wurtzite gallium nitride, Mn incorporated on the Ga sublattice paired with Be incorporated on the Ga sublattice, charge -1, spin 2, about Cs symmetry, nucleus: Ga with 4 N at 1.94 to 1.97 Å, 3.1 Å from the atom with the most spin, mean of 2 alike; HSE06 hybrid DFT (remark: the isotropic part lacks core polarization); Fermi contact term for ⁶⁹Ga 21.5 MHz; anisotropic part (A∥ − a_iso)/2 of the ⁶⁹Ga hyperfine interaction 1.01 MHz